{"compound": "CdHg5S6", "space_group": "Pm", "system": "Al substituting for Hg (site 3 of 5), 20% Al", "method": "revPBE", "theoretical E_LUMO − E_HOMO [eV]": 0.000}
{"compound": "Sn2Si4C3Ge3", "space_group": "P3m1", "system": "gallium at the tin position (4-fold site), 1 in 6", "method": "PBEsol", "theoretical E_LUMO − E_HOMO [eV]": 0.000}
{"compound": "CdHgSSe", "space_group": "Pmm2", "method": "PBE+D4", "theoretical E_LUMO − E_HOMO [eV]": 0.000}
{"compound": "Mo2S2SeTe", "space_group": "P3m1", "system": "neutral molybdenum-site vacancy (next to 3 S and 3 Te), 24-atom cell", "method": "PBE+D3(BJ)", "theoretical E_LUMO − E_HOMO [eV]": 0.000}
{"compound": "germanium-I", "system": "neutral copper interstitial, 32-atom cell", "method": "BLYP", "theoretical E_LUMO − E_HOMO [eV]": 0.000}
{"compound": "InGaAs2", "space_group": "Pm", "method": "LDA", "theoretical E_LUMO − E_HOMO [eV]": 0.054}
{"compound": "Mg3Zn2CdO6", "space_group": "P31m", "system": "Cu substituting for Zn, 1 in 6", "method": "HSE06", "theoretical E_LUMO − E_HOMO [eV]": 2.698, "total spin moment per cell [Bohr magnetons]": 1, "highest spin moment of any atom [Bohr magnetons]": 0.791}
{"compound": "Ga3PAsSb", "space_group": "P3m1", "system": "tellurium at the antimony position, 1 in 4", "method": "PBE+D3(BJ)", "theoretical E_LUMO − E_HOMO [eV]": 0.000}
{"compound": "Cd3CoS4", "space_group": "Amm2", "system": "neutral Co vacancy, 32-atom cell", "method": "PBE", "remark": "doubtful: the moment doesn't fit the electron count, so bands are partly filled on this k-mesh", "theoretical E_LUMO − E_HOMO [eV]": 0.000}
{"compound": "half-Heusler yttrium platinum bismuthide", "system": "neutral antisite platinum on the yttrium sublattice, 24-atom cell", "method": "PBE", "theoretical E_LUMO − E_HOMO [eV]": 0.000}
{"compound": "InAlN2", "space_group": "I-42d", "system": "Pb substituting for In, 1 in 8", "method": "LDA", "theoretical E_LUMO − E_HOMO [eV]": 0.000}
{"compound": "SnSi5C6", "space_group": "Cm", "system": "neutral silicon-site vacancy (site 1 of 5), 36-atom cell", "method": "PBE", "theoretical E_LUMO − E_HOMO [eV]": 0.000}
{"compound": "In2AlSb3", "space_group": "P3m1", "method": "PBEsol", "theoretical E_LUMO − E_HOMO [eV]": 0.069}
{"compound": "calcite-type indium borate", "system": "nitrogen at the oxygen position, 1 in 24", "method": "PBEsol", "theoretical E_LUMO − E_HOMO [eV]": 1.030}
{"compound": "Ge3C", "space_group": "Cm", "method": "PBEsol", "theoretical E_LUMO − E_HOMO [eV]": 0.000}
{"compound": "SnSi3", "space_group": "R3m", "method": "PBEsol", "theoretical E_LUMO − E_HOMO [eV]": 0.091}